(211)-oriented orthorhombic Ba₂Pt₃Ge₅ surface in #72 by r²SCAN (remark: perhaps lowered by a distortion) => surface energy σ 0.79 J m-2
tetragonal Os₂Be₂Al in #127 by r²SCAN => E_f -0.42 eV atom⁻¹
rhombohedral BaHf(BO₃)₂ in #148 by r²SCAN => net spin moment 0.00 Bohr magnetons per atom
quaternary Heusler TiFeCoAl by r2SCAN+rVV10 => density 6.63 g/cm3, E_compound − E_competing phases -21 meV per atom, cohesive energy 5.12 eV atom⁻¹
orthorhombic ordered Mg₀.₈Zn₀.₂Se in #36 by HSE => calculated band gap 3.43 eV
rhombohedral Ni₄Sb₃Te₅ in #146 by r²SCAN => E_f -0.18 eV atom⁻¹
(100)-oriented orthorhombic SmPtGa surface in #62 by r²SCAN => surface energy σ 1.33 J m-2
(321)-oriented cubic Sc₄PdZn₃ surface in #229 by r²SCAN => surface energy σ 1.52 J m-2
cubic dititanium carbide by r²SCAN => E_f -0.75 eV atom⁻¹
rhombohedral NaScTe₂ in #166 by HSE => E_f -1.39 eV atom⁻¹
rhombohedral CeB₂C in #166 by r²SCAN => density 6.06 g/cm3, E_compound − E_competing phases -29 meV per atom, cohesive energy 6.59 eV atom⁻¹, total density of states (TDOS) at E_F 0.54 per eV per atom
beta′-MoO3 in P21/c, (10-2) surface by r²SCAN => surface energy σ 0.65 J m-2
triclinic tristrontium aluminate in #1 by HSE => calculated band gap 4.70 eV [measured: Sr3Al2O6 (Pa-3): band gap = 6.3 eV]
Ba2CeAg2S5 in C2/m by r2SCAN+rVV10 => density 5.21 g/cm3, E_compound − E_competing phases -21 meV per atom, cohesive energy 4.75 eV atom⁻¹
Ag2CdSiSeS3 in Pc by HSE => calculated band gap 2.40 eV
tetragonal Sc₂FeCo₅B₂ in #127 by Meep, on r2SCAN => extinction ratio of the wire-grid polariser at a wavelength of 193 nm 17.4 dB, wire-grid transmission for the passed polarisation at 193 nm 29 %